DFT results

Formula  Space group  System  Functional  Remark  Result  expt.
PtTiSe2Te2  Pm  substitutional S on the Se site (next to 1 Pt and 2 Ti), 1 out of 8  r2SCAN+rVV10  doubtful: it includes the strain energy of another functional's geometry  substitution energy E_sub -0.31 eV  -
Ni-Cu-Al compound Ni3Cu2Al5  P4/mmm  (110) face, film 4.1 angstroms in thickness  DFT (PBE)  -  E_vac − EF 4.66 eV  -
TiSnS2TeSe  -  sheet  DFT (PBE)  -  average DOS within approximately ±0.4 eV of the Fermi level 0.332 states/eV per atom; E_mix (reference: TiSnS2Se2 and TiSnS2Te2 sheets of the same type) -0.276 meV atom⁻¹  -
hcp elemental ruthenium  -  substitutional Au, doped with 6.25% gold  DFT (PBEsol)  -  average DOS within approximately ±0.4 eV of the Fermi level 0.890 states/eV per atom  -
KHgSb  P-6m2  -  revPBE+D3(BJ)  -  V/N 34.3 Å3/atom  -
titanium niobium carbide (TiNbC)  P3m1  neutral Nb-site vacancy, 27-atom simulation cell, with respect to the elemental phases  r2SCAN meta-GGA  -  defect formation enthalpy ΔHf 4.65 eV  -
Sb2Te3  -  Br substituting for Te (3-fold site) in a sheet, 1 in 21  r2SCAN meta-GGA  -  calculated widest band gap in the vicinity of the Fermi level 0.806 eV; calculated energy gap between occupied and unoccupied states 0.000 eV  -
AlNb2  P63/mmc  neutral Al vacancy, 36-atom cell  DFT (PBEsol)  -  average DOS within approximately ±0.4 eV of the Fermi level 0.658 states/eV per atom  -
fergusonite yttrium orthoniobate  -  -  optB88-vdW  doubtful: it includes the strain energy of another functional's geometry  formation enthalpy -3.52 eV per atom  -
RuB2-type osmium diboride  -  -  DFT (PBE)  -  average DOS within approximately ±0.4 eV of the Fermi level 0.220 states/eV per atom  -
In6SbAs2P3(10-10)  P31m  film 13.0 angstroms in thickness  revPBE+D3(BJ)  -  electron affinity χ 3.82 eV  -
alpha-PbO2-type germanium(IV) oxide  Pbcn  -  DFT (PBE)  -  formation enthalpy -1.53 eV per atom  GeO2 (phase not stated): formation enthalpy -580 kJ/mol, or -2.004 eV/atom (298 K)
indium titanium arsenide (InTiAs2)  P3m1  (11-20) face, film 8.4 angstroms in thickness  DFT (PBEsol)  -  net magnetization 0.05 μ_B/atom  -
ordered Sb2Se1.5S1.5  -  nanosheet  PBEsol+D3(BJ)  doubtful  ionization potential 5.22 eV  -
In4AlGaP4As2  C222  -  DFT (PBEsol)  -  V/N 24.4 Å3/atom  -
HfTeS2  P21/m  neutral Te vacancy, 32-atom cell  r2SCAN+D3(BJ)  -  mean outward displacement of first-shell atoms from the defect site -0.410 Å; maximum displacement of a host atom from its unrelaxed position 0.860 Å  -
palladium nickel germanide (PdNiGe2)  Pmc2_1  (010) face, film 18.0 angstroms in thickness  DFT (PBEsol)  -  E_vac − EF 4.34 eV  -
NbBiCs4Br3Cl9  Cm  -  MACE-MPA-0 (machine-learned potential)  doubtful: it relaxed to a cell whose proportions differ from the given one's by over 8%  ω_max(Γ) of the simulation cell 335.4 cm-1; formation energy referenced to the R-3m phases of Cs4BiNbBr12 and Cs4BiNbCl12 1.948 meV atom⁻¹  -
silicon(IV) oxide(110)  C222_1  film 4.3 angstroms in thickness  DFT-LDA  -  electron affinity χ 3.15 eV  SiO2 (phase not stated): electron affinity 0.9 eV
CdAs2O6  P-31m  -  DFT (PBE)  -  calculated direct gap Eg,dir 2.399 eV  -
Sc2SeTe2(11-20)  P-6m2  film 6.5 angstroms in thickness  DFT (PBE)  -  average nearest-neighbor distance ⟨dNN⟩ 2.713 Å; separation of the film's two opposite outermost atomic planes 4.600 Å; minimum interatomic distance 2.462 Å  -
iron aluminum fluoride (FeAlF5)  Immm  (100) face, film 5.4 angstroms in thickness  DFT (PBE)  -  specific surface energy 0.65 J/m^2  -
K8Sn3SiO12  Pm  -  DFT-LDA  doubtful: the cell and its end members may not have kept one structure  formation energy referenced to the Pnma phases of K2SnO3 and K2SiO3 30.23 meV atom⁻¹  -
La2Pt2O7  Fd-3m  -  DFT (PBEsol)  -  length of lattice vector a 10.48 Å  -
Ga2In4P3As3  Cm  -  PBE+rVV10L  doubtful: it includes the strain energy of another functional's geometry  formation enthalpy -0.23 eV per atom  -
perovskite potassium trifluoronickelate  -  -  r2SCAN0  -  net magnetization 0.40 μ_B/atom  -
Ga2TeSe  P3m1  -  PBE+D3(BJ)  -  length of lattice vector a 3.935 Å; c-axis lattice parameter 16.15 Å; crystal density 5.308 g cm⁻³; average nearest-neighbor distance ⟨dNN⟩ 2.512 Å; avg. interlayer spacing 8.073 Å  -
BiSbSeTe2  R3m  -  PBEsol+D3(BJ)  -  isotropic shear modulus μ (Hill approximation) 32.68 GPa; Young's modulus E in the Hill approximation 82.03 GPa; elastic stiffness constant C11 99.09 GPa; elastic stiffness constant C12 24.64 GPa; elastic stiffness constant C13 43.76 GPa; elastic stiffness constant C33 80.05 GPa  -
monoclinic dilithium carbonate(001)  -  film 8.4 angstroms in thickness  optB88-vdW  -  electron affinity χ 1.33 eV  -
WSiGe(010)  Pmmn  film 12.1 angstroms in thickness  DFT (PBEsol)  -  E_vac − EF 4.52 eV  -
ordered Zr0.5Hf0.5N  P4/mmm  neutral Hf-site vacancy, 32-atom host supercell  DFT (PBEsol)  -  mean outward displacement of first-shell atoms from the defect site 0.072 Å; maximum displacement of a host atom from its unrelaxed position 0.080 Å  -
PdNiGe  Pmn21  -  DFT (PBEsol)  -  average DOS within approximately ±0.4 eV of the Fermi level 0.389 states/eV per atom  -